Computed values

According to ωB97M-V/C-PCM//B3LYP-D4, the aqueous cleavage of the Si-H bond of Si(OH)-H on an edge of a ten-atom cage cut from silicon and capped with H, as on a (100) face (a cluster model of silicon) by F⁻ (3 additional explicit H₂O, etchant at 1 mol L⁻¹, associative reaction path) (remark: this method missed its lab check; no saddle was found, so a constrained structure stands in for it) has a Gibbs energy of the first transition state relative to the separated reactants (Si-F forms, 25 °C) of 53.3 kJ/mol.
According to ωB97M-V/C-PCM//B3LYP-D4, the aqueous cleavage of the Si-O bond of Si(CH2Cl)(OH)2-OSiH3 (a cluster model of a low-k film or a silane's monolayer) by acid hydrolysis with H3O⁺ (3 further explicit waters, etchant at 1 mol/L, associative path) (remark: this method missed its lab check; in ωB97M-V/SMD it lies below a neighboring minimum, so is no barrier from that side; probably too high, as the hydronium must stay beside the bond) has a Gibbs energy of the first transition state relative to the separated reactants (Si-O forms and H transfer, 25 °C) of 87.8 kJ/mol.
According to LC-ωPBE-D3(BJ)/SMD//B3LYP-D4, the wet-etch step in which aqueous OH⁻ breaks the Si-O bond of the SiO$_{2}$ cluster model SiF$_{3}$-OSiH$_{3}$ (3 additional explicit H₂O, etchant at 1 mol L⁻¹, associative reaction path) (remark: this method missed its lab check; no saddle was found, so a constrained structure stands in for it; in ωB97M-V/SMD it lies below a neighboring minimum, so is no barrier from that side) has a Gibbs energy of the first transition state relative to the separated reactants (Si-O forms and H transfer, 25 °C) of 36.6 kJ/mol.
At the ωB97M-V/SMD//B3LYP-D4 level, acid hydrolysis of the Ge–O bond in the GeO$_{2}$ cluster model Ge(OH)$_{3}$-OGe(OH)$_{3}$ by aqueous H$_{3}$O⁺ (3 additional explicit H₂O, etchant at 1 mol L⁻¹, associative reaction path) (remark: this method missed its lab check; in ωB97M-V/SMD it lies below a neighboring minimum, so is no barrier from that side; probably too high, as the hydronium must stay beside the bond) shows a Gibbs energy of the first transition state relative to the separated reactants (Ge-O forms, 25 °C) of 35.3 kJ/mol and a Gibbs energy of the second transition state relative to the separated reactants (H transfer, 25 °C) of 42.8 kJ/mol.
At the r²SCAN-D4/SMD//B3LYP-D4 level, the aqueous oxidation of the Si-C bond of Si(OSiH3)3-CH3 (a cluster model of a low-k organosilicate) by peracetic acid (with 3 extra water molecules treated explicitly, 1 mol L⁻¹ etchant, oxidation via a multistep mechanism) (remark: this method missed its lab check; in ωB97M-V/SMD it lies below a neighboring minimum, so is no barrier from that side) shows a Gibbs energy of the first transition state relative to the separated reactants (Si-O forms and 3 H transfers, 25 °C) of 80.1 kJ/mol.
At the PBE0-D3(BJ)/SMD//B3LYP-D4 level, the aqueous cleavage of the Si-O bond of SiF3-OSiH3 (a cluster model of SiO2) by water (helped by ethylenediamine) (3 further explicit waters, etchant at 1 mol/L, associative path) (remark: this method missed its lab check; no saddle was found, so a constrained structure stands in for it; in ωB97M-V/SMD it lies below a neighboring minimum, so is no barrier from that side) shows a Gibbs energy of the first transition state relative to the separated reactants (Si-O forms and H transfer, 25 °C) of 29.5 kJ/mol.
At the r²SCAN-D4/SMD//B3LYP-D4 level, the wet-etch step in which H$_{2}$SO$_{4}$ in water breaks the Si-O bond of the SiO$_{2}$ cluster model SiF$_{3}$-OSi(OH)$_{3}$ (3 extra explicit H2O, [preassociated etchant] = 1 M, associative mechanism) (remark: this method missed its lab check; no saddle was found, so a constrained structure stands in for it) shows a Gibbs energy of the first transition state relative to the separated reactants (Si-O forms, 25 °C) of 34.8 kJ/mol.
At the r²SCAN-D4/SMD//B3LYP-D4 level, the aqueous oxidation of the Si-Si bond of SiH2-SiH2 in the ring SiH2(SiH2)3 (a cluster model of amorphous silicon) by peracetic acid (3 further explicit waters, etchant at 1 mol/L, multistep oxidation) (remark: this method missed its lab check; in ωB97M-V/SMD it lies below a neighboring minimum, so is no barrier from that side) shows a Gibbs energy of the first transition state relative to the separated reactants (Si-O forms and 2 H transfers, 25 °C) of 58.9 kJ/mol.
According to ωB97M-V/SMD//B3LYP-D4, the wet-etch step in which aqueous OH⁻ breaks the Si-O bond of the SiO$_{2}$ cluster model SiF$_{3}$-OSi(OH)$_{3}$ (3 additional explicit H₂O, etchant at 1 mol L⁻¹, associative reaction path) (remark: this method missed its lab check; the vibrations don't confirm a saddle) has a Gibbs energy of the first transition state relative to the separated reactants (Si-O forms and H transfer, 25 °C) of -19.4 kJ/mol.
At the r²SCAN-D4/SMD//B3LYP-D4 level, the aqueous cleavage of the Si-O bond of Si(OH)3-OAs(OH)2 (a cluster model of arsenic-doped oxide) by water (helped by H3PO4) (3 additional explicit H₂O, etchant at 1 mol L⁻¹, associative reaction path) (remark: this method missed its lab check; in ωB97M-V/SMD it lies below a neighboring minimum, so is no barrier from that side) shows a Gibbs energy of the first transition state relative to the separated reactants (Si-O forms, 25 °C) of 51.1 kJ/mol.
According to ωB97M-V/C-PCM//B3LYP-D4, the reaction in which H$_{2}$O$_{2}$ oxidizes the Si–Ge bond of Si(OSiH$_{3}$)$_{3}$-GeH$_{3}$, a molecular model of SiGe underneath its native oxide, in water (with 3 extra water molecules treated explicitly, 1 mol L⁻¹ etchant, oxidation via a multistep mechanism) (remark: this method missed its lab check; in ωB97M-V/SMD it lies below a neighboring minimum, so is no barrier from that side) has a Gibbs energy of the first transition state relative to the separated reactants (Si-O forms and 4 H transfers, 25 °C) of 99.4 kJ/mol.
At the r²SCAN-D4/SMD//B3LYP-D4 level, the wet-etch step in which aqueous HF$_{2}$⁻ breaks the Si-O bond of the SiO$_{2}$ cluster model SiF$_{3}$-OSiF$_{3}$ (3 additional explicit H₂O, etchant at 1 mol L⁻¹, associative reaction path) (remark: this method missed its lab check; no saddle was found, so a constrained structure stands in for it) shows a Gibbs energy of the first transition state relative to the separated reactants (Si-O forms and H transfer, 25 °C) of 51.4 kJ/mol.
According to PBE0-D3(BJ)/SMD//B3LYP-D4, the aqueous-phase hydrolysis of the Si-Ge linkage by water in the SiH(GeH$_{3}$)(SiH$_{3}$)-GeH$_{3}$ cluster representing SiGe (associative pathway in pure water, 3 extra explicit H2O) (remark: this method missed its lab check; in ωB97M-V/SMD it lies below a neighboring minimum, so is no barrier from that side) has a Gibbs energy of the first transition state relative to the separated reactants (Si-O forms and 2 H transfers, 25 °C) of 107.1 kJ/mol.
According to PBE0-D3(BJ)/SMD//B3LYP-D4, the aqueous cleavage of the Si-N bond of Si(OH)2-NH in the ring Si(OH)2NH(SiH2NH) (a cluster model of silicon nitride) by HF with H3O⁺ (3 extra explicit H2O, [preassociated etchant] = 1 M, associative mechanism) (remark: this method missed its lab check; in ωB97M-V/SMD it lies below a neighboring minimum, so is no barrier from that side) has a Gibbs energy of the first transition state relative to the separated reactants (Si-F forms and 2 H transfers, 25 °C) of -4.5 kJ/mol.
According to ωB97M-V/SMD//B3LYP-D4, the oxidation of the Si–Si bond in the silicon cluster model SiH$_{2}$(OH)–Si(SiH$_{3}$)$_{3}$ by aqueous peracetic acid (with 3 extra water molecules treated explicitly, 1 mol L⁻¹ etchant, oxidation via a multistep mechanism) (remark: this method missed its lab check; in ωB97M-V/SMD it lies below a neighboring minimum, so is no barrier from that side) has a Gibbs energy of the first transition state relative to the separated reactants (Si-O forms and H transfer, 25 °C) of 64.9 kJ/mol.
At the ωB97M-V/SMD//B3LYP-D4 level, F⁻-induced Ge–Si bond scission in the SiGe model cluster GeH(SiH$_{3}$)(OH)-SiH$_{3}$ in water (explicit solvation by 3 extra waters, 1 molar etchant, direct channel, not via an adduct) (remark: this method missed its lab check; no saddle was found, so a constrained structure stands in for it) shows a Gibbs energy of the first transition state relative to the separated reactants (Ge-F forms and Ge-Si breaks, 25 °C) of 135.4 kJ/mol.
According to ωB97M-V/SMD//B3LYP-D4, aqueous hydrolysis of the Si–O bond in the Ti silicate model cluster Si(OH)$_{3}$-OTi(OH)$_{3}$ with the assistance of H$_{3}$PO$_{4}$ (3 additional explicit H₂O, etchant at 1 mol L⁻¹, associative reaction path) (remark: this method missed its lab check; in ωB97M-V/SMD it lies below a neighboring minimum, so is no barrier from that side; includes the metal's uptake of water; the metal may hold too few waters; forms with a further bridge, which can be much lower, were left out) has a Gibbs energy of the first transition state relative to the separated reactants (Si-O forms, 25 °C) of 55.4 kJ/mol.
At the PBE0-D3(BJ)/SMD//B3LYP-D4 level, the aqueous oxidation of the Si-H bond of SiHF2-H by HO2⁻ (3 further explicit waters, etchant at 1 mol/L, multistep oxidation) (remark: this method missed its lab check; no saddle was found, so a constrained structure stands in for it) shows a Gibbs energy of the first transition state relative to the separated reactants (Si-O forms and H transfer, 25 °C) of 21.8 kJ/mol.
At the PBE0-D3(BJ)/SMD//B3LYP-D4 level, the aqueous oxidation of the Si-Ge bond of SiH2(OH)-GeH3 (a cluster model of SiGe) by H2O2 (3 further explicit waters, etchant at 1 mol/L, multistep oxidation) (remark: this method missed its lab check; in ωB97M-V/SMD it lies below a neighboring minimum, so is no barrier from that side) shows a Gibbs energy of the first transition state relative to the separated reactants (Si-O forms and 2 H transfers, 25 °C) of 69.4 kJ/mol and a Gibbs energy of the second transition state relative to the separated reactants (2 H transfers, 25 °C) of 69.8 kJ/mol.
At the PBE0-D3(BJ)/SMD//B3LYP-D4 level, the aqueous cleavage of the Ge-H bond of Ge(GeH3)3-H (a cluster model of germanium) by OH⁻ (3 further explicit waters, etchant at 1 mol/L, direct path with no adduct) (remark: this method missed its lab check; no saddle was found, so a constrained structure stands in for it) shows a Gibbs energy of the first transition state relative to the separated reactants (Ge-O forms and Ge-H breaks, 25 °C) of 130.8 kJ/mol.
According to ωB97M-V/C-PCM//B3LYP-D4, B-O cleavage by aqueous HF$_{2}$⁻ etchant in a BF$_{2}$-OSi(OH)$_{3}$ cluster model of BSG (borosilicate glass) (3 additional explicit H₂O, etchant at 1 mol L⁻¹, associative reaction path) (remark: this method missed its lab check; no saddle was found, so a constrained structure stands in for it) has a Gibbs energy of the first transition state relative to the separated reactants (B-F forms and H transfer, 25 °C) of 5.9 kJ/mol and a Gibbs energy of the second transition state relative to the separated reactants (B-O breaks and 2 H transfers, 25 °C) of 46.3 kJ/mol.
According to ωB97M-V/C-PCM//B3LYP-D4, the aqueous cleavage of the Si-Ge bond of SiH2F-GeH3 (a cluster model of SiGe) by HF2⁻ (3 further explicit waters, etchant at 1 mol/L, associative path) (remark: this method missed its lab check; no saddle was found, so a constrained structure stands in for it) has a Gibbs energy of the first transition state relative to the separated reactants (Si-F forms, 25 °C) of 32.3 kJ/mol.
According to ωB97M-V/C-PCM//B3LYP-D4, F⁻-induced Ge–O bond scission in the SiGe model cluster GeH$_{2}$(SiH$_{3}$)-OH in water (3 additional explicit H₂O, etchant at 1 mol L⁻¹, associative reaction path) (remark: this method missed its lab check; no saddle was found, so a constrained structure stands in for it) has a Gibbs energy of the first transition state relative to the separated reactants (Ge-F forms, 25 °C) of 49.7 kJ/mol and a Gibbs energy of the third transition state relative to the separated reactants (Ge-O breaks, 25 °C) of 86.3 kJ/mol.
According to PBE0-D3(BJ)/SMD//B3LYP-D4, the aqueous cleavage of the Si-O bond of SiF3-OSi(CH3)3 (a cluster model of a silylated oxide or low-k film) by OH⁻ (3 further explicit waters, etchant at 1 mol/L, associative path) (remark: this method missed its lab check; no saddle was found, so a constrained structure stands in for it) has a Gibbs energy of the first transition state relative to the separated reactants (Si-O forms and H transfer, 25 °C) of 37.2 kJ/mol.